DFT results

copper (Cu) (Fm-3m), atomic Se_ads on the (111) face, step adsorption of Se on unreconstructed Cu(557), A steps ({100} microfacets), 12.4 Å wide terraces, 1 Se per 7.6 Å of step, binding to 2 Cu in the edge row, 2 at the step bottom and 1 in the terrace; r²SCAN+rVV10 on rescaled PBEsol geometries (remark: not checked against measurements); energy relative to the most stable terrace site: -0.52 eV